{"formula": "monoclinic MoVO₅", "sg": "Cm, monoclinic", "case": "at 300 K", "xc": "r2SCAN+U", "median mean free path of heat carriers [nm]": 32, "median v_g (heat carriers) [km s⁻¹]": 3.3, "κ-weighted median phonon relaxation time [ps]": 7.5}
{"formula": "orthorhombic YOF", "sg": "Pnma, orthorhombic", "case": "at 300 K", "xc": "r²SCAN", "lattice thermal conductivity κ_L of an individual 100 nm crystallite along the a axis [W/m·K]": 3.5, "grain-interior phonon thermal conductivity parallel to b at 100 nm grain size [W/m·K]": 7.3, "intragrain lattice thermal conductivity along c for a grain size of 100 nm [W/m·K]": 7.3}
{"formula": "tetragonal Ru₅NbSc₄", "sg": "P4/mmm, tetragonal", "xc": "r²SCAN", "maximum phonon energy [meV]": 40}
{"formula": "monoclinic MoLiRbO₄", "sg": "Cc, monoclinic", "xc": "r²SCAN", "remark": "signs depend on the cell's orientation", "d31 coefficient [pC/N]": -3.1, "d32 coefficient [pC/N]": -8.0, "d33 coefficient [pC/N]": 10.9, "d35 coefficient [pC/N]": 8.9}